DFT results

Formula, Space group, Theory, Result, observed
trigonal MgCa₂BaSi₂O₈, #147, DD-RSH-CAM with spin-orbit coupling, calculated excess of the smallest direct bandgap over the fundamental bandgap at the DD-RSH-CAM level 0.10 eV, -
cubic BeTe, #216, evGW0, calculated band gap 3.30 eV, "band gap 2.8 eV (zinc blende, 300 K, indirect, optical reflection)"
Heusler AlAu₂Sc, -, GGA-PBEsol, cell volume per atom 17.2 Å³/atom, -
tetragonal AlMg₂AgTe₄, #121, "G0W0 from r²SCAN, with spin-orbit coupling where it matters, at 300 K", DOS mass of electrons mde from G0W0 quasiparticle bands 0.16 mₑ, -